Simulation summary

Compound & Space group & Functional & Bulk modulus B$_0$ [GPa] \\
\hline
Sr4Pt & Cmce & r²SCAN & 17 \\
LaIrGe & I4$_1$md & r²SCAN & 115 \\
Sr$_2$IrSi & R3m & r2SCAN+rVV10 & 36 \\
Li$_3$BaAg & P6$_3$/mmc & r2SCAN+rVV10 & 18 \\
Rh$_3$AsSe$_7$ & R3 & r2SCAN+rVV10 & 98 \\
HfTa$_3$B$_4$ & Pmm2 & r²SCAN & 271 \\
LaGaSe2 & R-3m & r2SCAN+rVV10 & 40 \\
Zr5S2 & C2/c & r2SCAN+rVV10 & 129 \\
Hf$_3$PbC$_2$ & P6$_3$/mmc & r²SCAN & 160 \\
YMgAg & P$\bar{6}$2m & r²SCAN & 62 \\
Ba$_4$P$_3$ & Pbam & r2SCAN+rVV10 & 35 \\
KAgZrS$_3$ & P2$_1$/m & r2SCAN+rVV10 & 37 \\
CsPd2Sn & Pmmn & r²SCAN & 29 \\
ordered Hf$_{0.75}$Zr$_{0.25}$O$_2$ & I$\bar{4}$2m & r²SCAN & 197 \\
Mo$_2$SbS$_2$ & P2$_1$/m & r²SCAN & 86 \\
Mg3Al4Ir(HPO4)4(PO4)4·8H2O & P1 & r²SCAN & 39 \\